Calculations on Y2CoSi3 (space group P6/mmm) with r2SCAN yield a mean Y Bader volume of 15.2 Å^3, a mean Co Bader volume of 18.1 Å^3 and a mean Si Bader volume of 20.6 Å^3.

Calculations on Mg2ZrNbN4 (space group P2/m) with r2SCAN yield a mean Mg Bader volume of 4.8 Å^3, a mean Zr Bader volume of 10.3 Å^3, a mean Nb Bader volume of 10.5 Å^3 and a mean N Bader volume of 14.3 Å^3.

With r2SCAN, we obtain for La3MgC (space group C2/m) a mean La Bader volume of 29.9 Å^3, a mean Mg Bader volume of 34.3 Å^3 and a mean C Bader volume of 19.0 Å^3.

With r²SCAN+rVV10, we obtain for Bi3AlSe6 (space group Cmc21) a mean Bi Bader volume of 23.9 Å^3, a mean Al Bader volume of 6.5 Å^3 and a mean Se Bader volume of 33.1 Å^3.

With r²SCAN+rVV10, we obtain for CsPtUSe3 (space group Cmcm) a mean Cs Bader volume of 35.5 Å^3, a mean Pt Bader volume of 22.9 Å^3, a mean U Bader volume of 19.5 Å^3 and a mean Se Bader volume of 30.4 Å^3.

Calculations on C11H17N5O (space group P-1) with r²SCAN+rVV10 yield a mean C Bader volume of 7.7 Å^3, a mean H Bader volume of 6.3 Å^3, a mean O Bader volume of 18.2 Å^3 and a mean N Bader volume of 12.4 Å^3.

With r2SCAN, we obtain for Ni3Pt4Si (space group I4/mmm) a mean Ni Bader volume of 9.9 Å^3, a mean Pt Bader volume of 16.6 Å^3 and a mean Si Bader volume of 9.2 Å^3.

With r2SCAN, we obtain for IrBiSb (space group P21/c) a mean Ir Bader volume of 22.6 Å^3, a mean Bi Bader volume of 26.5 Å^3 and a mean Sb Bader volume of 23.2 Å^3.

With r²SCAN+rVV10, we obtain for K2HgTiS4 (space group I-4) a mean K Bader volume of 22.2 Å^3, a mean Hg Bader volume of 25.3 Å^3, a mean Ti Bader volume of 10.4 Å^3 and a mean S Bader volume of 34.2 Å^3.

With r2SCAN, we obtain for ZrIn3 (space group I4/mmm) a mean Zr Bader volume of 17.8 Å^3 and a mean In Bader volume of 23.9 Å^3.

Calculations on NaTlReCl6 (space group P-31c) with r²SCAN+rVV10 yield a mean Na Bader volume of 9.2 Å^3, a mean Tl Bader volume of 32.2 Å^3, a mean Re Bader volume of 13.4 Å^3 and a mean Cl Bader volume of 32.5 Å^3.

With r²SCAN+rVV10, we obtain for BaSr3Pd (space group Cmmm) a mean Ba Bader volume of 49.3 Å^3, a mean Sr Bader volume of 42.1 Å^3 and a mean Pd Bader volume of 58.1 Å^3.

Calculations on Cu2GaTe2S (space group Cc) with r2SCAN yield a mean Cu Bader volume of 15.4 Å^3, a mean Ga Bader volume of 16.3 Å^3, a mean Te Bader volume of 34.5 Å^3 and a mean S Bader volume of 24.3 Å^3.

Calculations on HfCrGe (space group P-62m) with r2SCAN yield a mean Hf Bader volume of 14.7 Å^3, a mean Cr Bader volume of 13.7 Å^3 and a mean Ge Bader volume of 20.8 Å^3.

With r2SCAN, we obtain for MnCu5Sn2 (space group P4/mmm) a mean Mn Bader volume of 12.3 Å^3, a mean Cu Bader volume of 13.2 Å^3 and a mean Sn Bader volume of 18.7 Å^3.

With r2SCAN, we obtain for Mo2Ga2Al7 (space group C2/m) a mean Mo Bader volume of 26.3 Å^3, a mean Ga Bader volume of 21.5 Å^3 and a mean Al Bader volume of 11.4 Å^3.

With r2SCAN, we obtain for LiSb3O4Br2 (space group Amm2) a mean Li Bader volume of 3.9 Å^3, a mean Sb Bader volume of 17.6 Å^3, a mean O Bader volume of 13.5 Å^3 and a mean Br Bader volume of 32.7 Å^3.

With r2SCAN, we obtain for LaCu2Zn2 (space group I4/mmm) a mean La Bader volume of 22.2 Å^3, a mean Cu Bader volume of 17.5 Å^3 and a mean Zn Bader volume of 16.7 Å^3.

With r2SCAN, we obtain for Fe3Rh (space group P4/mmm) a mean Fe Bader volume of 11.4 Å^3 and a mean Rh Bader volume of 16.2 Å^3.

With r²SCAN+rVV10, we obtain for FrInBr3 (space group P-3) a mean Fr Bader volume of 44.0 Å^3, a mean In Bader volume of 22.0 Å^3 and a mean Br Bader volume of 42.2 Å^3.

With r²SCAN+rVV10, we obtain for C8H16I4O4U (space group P21/c) a mean U Bader volume of 20.5 Å^3, a mean H Bader volume of 6.7 Å^3, a mean C Bader volume of 7.6 Å^3, a mean O Bader volume of 12.7 Å^3 and a mean I Bader volume of 52.9 Å^3.

With r2SCAN, we obtain for CaTi4S8 (space group R-3m) a mean Ca Bader volume of 13.7 Å^3, a mean Ti Bader volume of 9.0 Å^3 and a mean S Bader volume of 28.0 Å^3.

With r²SCAN+rVV10, we obtain for TaTeSe (space group P21/m) a mean Ta Bader volume of 14.6 Å^3, a mean Te Bader volume of 32.6 Å^3 and a mean Se Bader volume of 27.9 Å^3.

Calculations on Ba3Mg4Pd4 (space group Immm) with r2SCAN yield a mean Ba Bader volume of 27.2 Å^3, a mean Mg Bader volume of 9.7 Å^3 and a mean Pd Bader volume of 39.7 Å^3.

With r2SCAN, we obtain for RbCoH4 (space group C2/m) a mean Rb Bader volume of 27.7 Å^3, a mean Co Bader volume of 11.4 Å^3 and a mean H Bader volume of 8.6 Å^3.

Calculations on La3RhAl3Si2 (space group P-62m) with r2SCAN yield a mean La Bader volume of 22.2 Å^3, a mean Rh Bader volume of 29.5 Å^3, a mean Al Bader volume of 15.1 Å^3 and a mean Si Bader volume of 28.9 Å^3.

Calculations on Ir4ZnB3 (space group Pmmm) with r2SCAN yield a mean Ir Bader volume of 15.7 Å^3, a mean Zn Bader volume of 10.9 Å^3 and a mean B Bader volume of 6.0 Å^3.

Calculations on TiV3Zn2C2 (space group P3m1) with r2SCAN yield a mean Ti Bader volume of 9.8 Å^3, a mean V Bader volume of 9.9 Å^3, a mean Zn Bader volume of 18.1 Å^3 and a mean C Bader volume of 11.1 Å^3.

Calculations on Ba12Pd6Ag (space group Im-3) with r2SCAN yield a mean Ba Bader volume of 37.9 Å^3, a mean Pd Bader volume of 37.2 Å^3 and a mean Ag Bader volume of 63.9 Å^3.

With r2SCAN, we obtain for Ti2MnCo (space group Fm-3m) a mean Ti Bader volume of 9.7 Å^3, a mean Mn Bader volume of 15.7 Å^3 and a mean Co Bader volume of 16.5 Å^3.

Calculations on In3AsTe3 (space group Cm) with r²SCAN+rVV10 yield a mean In Bader volume of 24.3 Å^3, a mean As Bader volume of 33.0 Å^3 and a mean Te Bader volume of 42.9 Å^3.

With r2SCAN, we obtain for La6In5Al (space group Immm) a mean La Bader volume of 26.3 Å^3, a mean In Bader volume of 35.0 Å^3 and a mean Al Bader volume of 32.9 Å^3.